compound, symmetry, system, functional, remark, result
Sn2Te5, C2/m, "(010) surface, 4.3 Å film", r2SCAN meta-GGA, -, electron affinity 3.9 eV
Pb3ZnSe4, Pm-3m, -, DFT (PBEsol), -, formation energy -0.4 eV per atom
SrSeO4 (strontium selenate), I4_1/a, "(001)-oriented surface, 12.1 Å film", optB86b-vdW, -, ionization potential 7.3 eV
WYO4, C2/c, "Hf substituting for Y (Hf_Y), 1 in 4", r2SCAN+D3(BJ)-ATM, -, density of states within about 0.4 eV of the Fermi level 0.469 states/eV per atom
Pt2SnTiSe8, P-1, "Sb substituting for Pt (Sb_Pt), 1 in 4", rVV10, -, density of states within about 0.4 eV of the Fermi level 0.297 states/eV per atom
In4MnMgS8, R3m, "Cl substituting for S (Cl_S) (next to 3 In and 1 Mg), 1 in 16", r2SCAN+rVV10, not the ground state; doubtful: it includes the strain energy of another functional's geometry, substitution energy 0.2 eV
Rh3V2Mg(101), P4/mmm, 10.9 Å film, DFT (PBEsol), -, density of states within about 0.2 eV of the Fermi level 0.899 states/eV per atom
BiCdKCl6, P312, -, MACE-MPA-0 (machine-learned potential), without LO-TO splitting, highest zone-center phonon frequency 237 cm⁻¹
Pt5Ni4, C2/m, "(001) surface, 15.1 Å film", r2SCAN meta-GGA, -, work function 4.8 eV
Nb5S4, I4/m, "Te substituting for S (Te_S), 1 in 12", r2SCAN meta-GGA, -, lattice constant a 9.723 Å; lattice constant c 3.360 Å; mean distance from the doped site to its 6 nearest neighbours 2.828 Å; change in volume per atom 2.035 %
WSi3C4(010), Cm, 7.7 Å film, PET-OMAD-S (machine-learned potential), -, surface energy 2.3 J/m²
CuNiSrSi(11-20), R3m, 8.1 Å film, HSE06 hybrid DFT, -, work function 3.4 eV
AcKSeTe, R3m, -, r2SCAN meta-GGA, -, formation energy -1.9 eV per atom
MoTaO4(100), Cmmm, 6.9 Å film, DFT (PBEsol), -, density of states within about 0.2 eV of the Fermi level 0.734 states/eV per atom
Ru2NpSi2(100), I4/mmm, 6.2 Å film, DFT (PBEsol), -, mean distance to the nearest neighbour 2.482 Å; distance between the film's outermost nuclei 4.165 Å; shortest distance between two atoms 2.287 Å
Y6P5As, C2/m, -, HSE06 hybrid DFT, doubtful: it includes the strain energy of another functional's geometry, formation energy -1.9 eV per atom
rhombohedral bismuth iron oxide, R3c, "Be substituting for Bi (Be_Bi), 1 in 8", MS0, -, net spin moment of the cell 1 μB; largest spin moment on one atom 3.985 μB
SnPdAu2(100), I-4m2, 8.2 Å film, HSE06 hybrid DFT, doubtful, density of states within about 0.2 eV of the Fermi level 0.375 states/eV per atom
Sn4Pd, C2/m, "Pb substituting for Sn (Pb_Sn) (site 3 of 3), 1 in 24", r2SCAN meta-GGA, doubtful: it includes the strain energy of another functional's geometry, substitution energy 0.0 eV
SiO2 (silicon(IV) oxide), P2_12_12_1, "Fe substituting for Si (Fe_Si) (site 2 of 2), 1 in 8", r2SCAN meta-GGA, -, net spin moment of the cell 4 μB; largest spin moment on one atom 3.093 μB
Ni5Ce2C3, P4/mbm, "Si substituting for C (Si_C) (7-fold site), 1 in 12", DFT (PBEsol), -, substitution energy 1.4 eV
InSbSe3, -, "neutral Sb-site vacancy (V_Sb) in a sheet, 20-atom cell, from the pure elements", DFT-LDA, doubtful: it includes the strain energy of another functional's geometry, formation energy 2.3 eV
ordered PdGeS2Te0.5Se0.5, Cm, -, vdW-DF-cx, -, formation energy -0.4 eV per atom
SrTa2O6 (strontium metatantalate), P-31m, "(11-20)-oriented surface, 10.6 Å film", r2SCAN+rVV10, -, ionization potential 8.0 eV